outer-sublayer N site substituted by C in suspended monolayer MoSi2N4 by r2SCAN+rVV10 => charge state with the lowest formation energy at midgap EF -1 e
bare monoclinic-phase HfO2(-111), reaction SiH4 → SiH3* + H* (dissociative adsorption), A_cell = 1.31 nm² by r2SCAN+rVV10 => change in the cell's outward dipole with the products adsorbed, from the surface before the step -0.09 e Å
V_O + H near the interface of a-Hf0.5Zr0.5O2 on a-SiO2, 1.2 Å from interface 1 on the amorphous Hf0.5Zr0.5O2 side by HISS (remark: one site in one model; the passivant doesn't stay bonded at the defect; includes a wider rearrangement of the stack; the same calculation in HSE06 missed its lab check) => Fermi level above the amorphous Hf0.5Zr0.5O2 VBM at which charge states +3 and +1 have equal formation energy 3.65 eV
near-interface V_Ga for SiO2 on polar-face Al0.25Ga0.75N, 5.8 Å into the Al0.25Ga0.75N from interface 1, the metal face, (0001), of Al0.25Ga0.75N against SiO2, site bonded to 4 N by TASK (remark: one site in one model; the defect moves or rebonds away from this site; not converged with the cell's size; an unsure charge correction; a broken-symmetry spin state; the same calculation in HSE06 missed its lab check) => effective electron correlation energy, U_eff, of the defect in charge state +2 -0.56 eV
Ir atom dissolved interstitially in amorphous Ta3N5, averaged over cells with only the lowest-energy site of each counted by r2SCAN meta-GGA (remark: not checked against measurements; a learned potential made the glass) => ε(3+/+) − Ev 1.00 eV
cubic Y2O3, hafnium-nitrogen pair (Hf_Y–N_O), 0 charge state, on the yttrium site with 6 oxygen neighbors between 2.25 and 2.33 Å by r2SCAN meta-GGA (remark: such values missed their lab check, which had only other elements) => ΔEB(Y 3d) w.r.t. perfect bulk (initial-state approx., 1 atom, 2.7 Å from defect center) -0.17 eV, ΔEB(Y 3d) w.r.t. perfect bulk (initial-state approx., 1 atom, 2.8 Å from defect center) -0.16 eV, ΔEB(Y 3d) w.r.t. perfect bulk (initial-state approx., 1 atom, 3.0 Å from defect center) -0.24 eV, ΔEB(Y 3d) w.r.t. perfect bulk (initial-state approx., 1 atom, 3.6 Å from defect center) 0.07 eV, ΔEB(Y 3d) w.r.t. perfect bulk (initial-state approx., 1 atom, 3.8 Å from defect center) 0.07 eV, ΔEB(Y 3d) w.r.t. perfect bulk (initial-state approx., 1 atom, 4.0 Å from defect center) 0.05 eV
amorphous multicomponent oxide with In, Ga and Zn cations in a mole ratio of 1:1:4, O atom (bonded to 2 In and 1 Ga; 3.36 Å from the defect) at an O vacancy with one H 4.2 Å away (charge -1; as H on metal; the missing O was bonded to 4 Zn; the metals nearest to the vacant site are Zn at 1.5 Å, Zn at 1.7 Å, In at 2.1 Å, Zn at 2.7 Å and Zn at 3.3 Å) by r2SCAN meta-GGA (remark: such values missed their lab check; a learned potential made the glass; it may ionize in a larger cell; metals trap two of the electrons, and in HSE06 such forms are almost never as stable as charge +1) => ¹⁷O QCC (C_Q) 4.74 MHz, asymmetry ηQ of the quadrupole coupling tensor 0.17
TS2 for aqueous Ge–O hydrolysis of Ge(OH)3-OGe(OH)3 (GeO2 cluster model) by H2O, 6 further explicit waters, in pure water, associative path; at this point: H transfer by B3LYP-D4/C-PCM => Ge–O(leaving group) distance 1.804 Å, unsigned wavenumber of the imaginary mode 380 cm-1